Simulation summary

O-site N dopant in amorphous InGaZnO (In/Ga/Zn = 3/2/1), at an O site originally bonded to Zn at 2.01 Å, In at 2.04 Å, In at 2.10 Å
functional: r²SCAN
remark: a learned potential made the glass; not checked against measurements, and a related check on crystals missed; one site in one model
(+/−) transition level above the valence band: 0.54 eV

the gas-phase reaction AlCl2(OMe) → AlCl(OMe) + Cl
functional: PBE0-D3(BJ)
initial-state Al-Cl bond length for the ligand that is lost: 2.079 angstrom
total Wiberg-Mayer bond index to the leaving ligand: 0.94
relaxed force constant of the bond that breaks: 270 N/m
total Bader charge of the departing ligand in the reactant complex: -0.81 e
non-ZPE-corrected dissociation energy to fragments in their unrelaxed geometries: 485 kJ/mol

the reaction CH2CH* → CH2* + CH* on Al-terminated Al3Ti(110)
functional: harmonic transition-state theory on RPBE//rev-vdW-DF2
base-10 logarithm of the forward reaction rate constant in s⁻¹ at 200 °C: 3.7
base-10 logarithm of the forward reaction rate constant in s⁻¹ at 300 °C: 5.3
base-10 logarithm of the forward reaction rate constant in s⁻¹ at 400 °C: 6.5
log10 of the reverse rate coefficient in s⁻¹ per surface site at 300 °C, for unit coverages of the reacting species: 4.2

6-atom silver cluster on the (110) surface of tantalum, lowest heaped or upright form
functional: r2SCAN+rVV10
shortest Ag-Ag distance in the cluster: 2.69 angstrom
shortest distance to a surface Ta atom: 2.74 angstrom
net Bader charge of the cluster: -1.89 e
ms of the cluster (Hirshfeld, net): 0.0 Bohr magnetons
cluster/support interaction energy with the isolated cluster kept at its adsorbed geometry (positive for attraction): 11.74 eV

beta-silicon nitride, magnesium-for-silicon substitution (Mg_Si)
functional: DD-RSH-CAM
dNN(Mg–N) at q = 0: 1.91 angstrom
displacement of Mg from the lattice site in charge state 0: 0.12 angstrom
dNN(Mg–N) at q = -1: 1.92 angstrom
displacement of Mg from the lattice site in charge state -1: 0.10 angstrom
dNN(Mg–N) at q = -2: 1.94 angstrom
displacement of Mg from the lattice site in charge state -2: 0.07 angstrom

bare TiN(100) vs. amorphous SiO2 (4.1 OH nm⁻²), initial uptake of W(CO)6 after the inhibitor butanethiol (100 Pa; a full layer wherever it stays), precursor at 10 Pa
functional: transition-state theory on optB88-vdW//r2SCAN+rVV10 (no better than guessing on published processes)
remark: r2SCAN+rVV10 missed its lab check on sticking probabilities; first steps on ideal surfaces, not a film's selectivity; one patch of a glass that a learned potential made; the slab has a lower form; this approach missed its lab check on selectivity; uptake on TiN(100) may be too low
decimal log of the ratio of uptake rates on TiN(100) and on SiO2 at 150 °C: -54.3
decimal log of the ratio of uptake rates on TiN(100) and on SiO2 at 250 °C: -44.2
decimal log of the ratio of uptake rates on TiN(100) and on SiO2 at 350 °C: -37.3

the gas-phase dissociative ionization e⁻ + AlCl2(hfac) → AlCl(hfac)⁺ + Cl + 2 e⁻, hfac: hexafluoroacetylacetonato
functional: r2SCAN-D4//ωB97X-D3(BJ)
remark: not checked against measurements
thermodynamic threshold (T = 0 K): 11.88 eV

Ru35Al65 in the amorphous state, melt-quenched
functional: GGA-PBEsol
remark: one sample is partly crystalline; a learned potential made the glass
DOS at the Fermi level: 0.38 states/(eV atom)

OH-terminated amorphous SiO2 (4.1 OH nm⁻²), MoCl5 adsorbed on a full inhibitor layer of butyl(dimethylamino)dimethylsilane (bound by SiMe2(nBu)(NMe2) + H* → SiC6H15* + C2H7N; 2.1 per nm²), less one molecule per cell,, 1.45 nm² cell
functional: HSE06-D3(BJ)//r2SCAN+rVV10
remark: not checked against measurements; one patch of a glass that a learned potential made; the slab has a lower form
molecular ΔE_ads (negative for binding): -0.87 eV

cleavage of the Rh(OH)–F bond in gas-phase RhF(OH)
functional: PBE0-D3(BJ)//ωB97X-D3(BJ)
remark: not checked against measurements
bond dissociation energy (BDE) at 0 K: 4.36 eV

uncovered (110) face of molybdenum, O atom (bonded to H and C, and to Mo of the surface) of intact adsorbed acetic acid, coverage 0.89 per nm²
functional: r2SCAN on r2SCAN+rVV10 geometries
ground-state Bader charge of O: -1.22 e
Bader charge of O with the core hole (hole charge included): -0.81 e
adsorbate's uptake of Bader electrons in response to core ionisation (overstates the charge transfer): 0.56

gaseous RuF3
functional: PBE0-D3(BJ)
energy of the doublet relative to the quartet: 48.3 kJ/mol

aluminum substituted for nickel at the (011) twin boundary in MnP-structured NiSi, one solute atom per 0.66 nm²
functional: RPBE
remark: not checked against measurements
change in Griffith work of interfacial separation per solute atom (Rice-Wang, negative if embrittling), solute kept at the site where cleavage finds it: -0.56 eV

HfO2 (space group Pca21), Mn migration by the interstitial mechanism, path: the lowest for long-range travel along one line, charge +3
functional: HSE
remark: depends on the cell's size; the supercell may bias an open shell's anisotropy; not checked against measurements
∂Em/∂ε_biax in the (001) plane, tensile strain positive: -75 meV/%
strain derivative of the migration barrier for uniaxial stress along [100] (tensile strain positive): -68 meV/%

uncovered (110) face of tungsten, C atom (bonded to 3 H and C) of intact adsorbed HexSH, coverage 0.88 per nm²
functional: r2SCAN ΔSCF on r2SCAN+rVV10 geometries
remark: its lab check passed, but had no case like this; at best metastable, as a reacted form is lower
C 1s core-level binding energy relative to EF (calibrated against one experimental peak): 284.47 eV

silylation channel of the gas-phase TiBr4 + Si2Cl6 reaction leading to Ti(SiCl3)Br3 + SiBrCl3
functional: PW6B95-D3(BJ)//ωB97X-D3(BJ)
remark: not checked against measurements
ΔHr(T = 298 K): 69.5 kJ/mol